Simulation summary

| Compound | Symmetry | Case | Theory | Result | measured |
|---|---|---|---|---|---|
| ordered Ga₀.₅Al₀.₅P₀.₅Sb₀.₅ | P3m1 | - | MS2 | cell volume per atom 25 Å³ per atom | - |
| nickel niobium germanide (Ni₄NbGe₃) | Pm | - | DFT-LDA | density of electronic states g(E) within roughly 0.2 eV on either side of the Fermi level 0.600 states/eV per atom | - |
| strontium gallium phosphide (Sr₆GaP₅) | P6₃/mcm | - | PET-OMAD-S (machine-learned potential) | K_0 36 GPa | - |
| β-silicon nitride | - | -2.25% (101̄0) biaxial strain, out-of-plane dimension fixed | GFN1-xTB (tight binding) | electron band mass 1.22 m_e | Si3N4 (amorphous): electron mass 0.5 m_e (film, approximate value) |
| tin cadmium oxide (SnCdO₂) | Cm | lattice fixed to that of SnGeO₂ | rVV10 | average distance from each atom to its closest neighbor 2.230 Å; average nearest-neighbor distance at the 2-coordinate Cd site 2.297 Å | - |
| strontium gallium aluminum germanide (Sr₂GaAl₂Ge) | Pmm2 | biaxially strained by +1.5% in the (100) plane | LAK | density of electronic states g(E) within roughly 0.2 eV on either side of the Fermi level 0.275 states/eV per atom | - |
| Ca2AlBiO6 | Fm-3m | - | r²SCAN | ρ_calc 5.685 g/cm^3; average distance from each atom to its closest neighbor 2.072 Å; length of lattice vector a 7.838 Å; average nearest-neighbor distance at the 12-coordinate Ca site 2.772 Å | - |
| ordered InP₀.₂As₀.₈ | I4̄m2 | biaxially strained by +3% in the (001) plane | PET-OMat-S+D3(BJ) (machine-learned potential) | total energy per atom referenced to zero strain 10.77 meV atom⁻¹; direction-averaged in-plane stress σ_ip (positive for tension) 1.999 GPa | - |